DFT results

Within HSE06, on the structure from r2SCAN, of the electrons alone, at long wavelengths, sodium metaborate [R-3m, No. 166] is found to have a birefringence at the HSE06 level of 0.133 and a n (HSE06) of 1.441. Experimentally, NaBO2 (R-3c) has a refractive index of 1.461 (at 589 nm, least principal value).

the copper palladium oxide CuPdO2 [Pmna, No. 53] (temperature: 300) was studied in Boltzmann equation in PET-MAD, on a structure that the potential relaxed and DFT didn't, where its wave-like tunneling fraction of κ_L at room temperature from the Boltzmann transport equation with a machine learning potential equals 0.00 %, its 4-phonon scattering normalised by total scattering for heat-transporting modes at room temperature (phonon Boltzmann equation, MLFF) equals 9.0 %, its Λ_50 at room temperature (phonon BTE, MLIP) equals 100.1 nm, its BTE-calculated a-axis lattice thermal conductivity κ_L at room temperature using a machine learning potential (MLP) equals 37.78 W/(m·K), its BTE-calculated LTC along the b axis at room temperature using a machine-learning force field (MLFF) equals 32.05 W/(m·K) and its lattice contribution to the c-axis thermal conductivity at room temperature from Boltzmann transport theory with a machine learning potential (MLP) equals 37.02 W/(m·K).

Within DFT (PBEsol), the (0001) surface of Pt2Ga3 [P63/mmc] is found to have a work function φ of 4.1 eV.

Cs2HgZn2GeTe6 [C2/c, No. 15] was studied in DFT (r2SCAN), where its mean atomic volume equals 38 Å3/atom.